Simulation summary

| Formula | Symmetry | System | Theory | Remark | Result |
|---|---|---|---|---|---|
| MnFe<sub>2</sub>Ge | Fm-3m, cubic | (110)-oriented surface | RPBE | relaxed again into space group I4/mmm | RPBE ΔE<sub>ads</sub>(*H) -0.73 eV; RPBE-calculated adsorption energy E<sub>ads</sub> for CH<sub>3</sub> 0.54 eV; ΔE_H* − ΔE_CH<sub>3</sub>* from RPBE -1.27 eV |
| FeMnZr | Amm2, orthorhombic | (001)-oriented surface | RPBE | - | RPBE ΔE<sub>ads</sub>(*H) -0.81 eV; RPBE-calculated adsorption energy E<sub>ads</sub> for CH<sub>3</sub> 0.04 eV; ΔE_H* − ΔE_CH<sub>3</sub>* from RPBE -0.85 eV |
| Sn<sub>3</sub>Rh | Cmce, orthorhombic | (100)-oriented surface | RPBE | - | RPBE ΔE<sub>ads</sub>(*H) 0.31 eV |
| ordered InAs<sub>0.875</sub>P<sub>0.125</sub> | F-43m, cubic | (110)-oriented surface | RPBE | relaxed again to a volume 9% larger than its try's | RPBE ΔE<sub>ads</sub>(*H) 0.28 eV |
| Ir<sub>13</sub>Fe<sub>3</sub> | Amm2, orthorhombic | (111)-oriented surface | RPBE | - | RPBE ΔE<sub>ads</sub>(*H) -0.44 eV; RPBE ΔE<sub>ads</sub>(*O) 0.13 eV; DFT-RPBE ΔΔE_ads(H − O) -0.57 eV |
| Cu<sub>9</sub>Mn<sub>3</sub>Pr<sub>2</sub>Sb<sub>7</sub> | P-6, hexagonal | (10-10)-oriented surface | RPBE | - | RPBE ΔE<sub>ads</sub>(*H) -0.72 eV; RPBE ΔE<sub>ads</sub>(*S) -2.21 eV; DFT-RPBE ΔΔE_ads(H − S) 1.49 eV |
| Co<sub>4</sub>Zr<sub>4</sub>Si<sub>7</sub> | I4/mmm, tetragonal | (110)-oriented surface, slab: large | RPBE | - | RPBE ΔE<sub>ads</sub>(*H) -0.857 eV |
| Pd<sub>9</sub>Zr<sub>2</sub>Tm | P4/mmm, tetragonal | (113)-oriented surface | RPBE | - | RPBE ΔE<sub>ads</sub>(*H) -0.63 eV; RPBE-calculated adsorption energy E<sub>ads</sub> for CO -1.50 eV; ΔE_H* − ΔE_CO* from RPBE 0.87 eV |
| Co<sub>3</sub>Fe<sub>2</sub>Ge | P-3m1, trigonal | (0001)-oriented surface | RPBE | - | RPBE ΔE<sub>ads</sub>(*H) -0.39 eV |
| AgMg<sub>4</sub>Sr | Pmma, orthorhombic | (001)-oriented surface | RPBE | - | RPBE ΔE<sub>ads</sub>(*H) -0.49 eV |
| Tb2SeS | R3m | (01-12) surface | RPBE | - | RPBE ΔE<sub>ads</sub>(*H) -0.75 eV; RPBE-calculated adsorption energy E<sub>ads</sub> for NH<sub>2</sub> -1.41 eV; ΔE_H* − ΔE_NH<sub>2</sub>* from RPBE 0.66 eV |
| Th5GeSe4 | I4/m | (001) surface | RPBE | - | RPBE ΔE<sub>ads</sub>(*H) -0.14 eV; RPBE-calculated adsorption energy E<sub>ads</sub> for NH<sub>2</sub> -0.94 eV; ΔE_H* − ΔE_NH<sub>2</sub>* from RPBE 0.80 eV |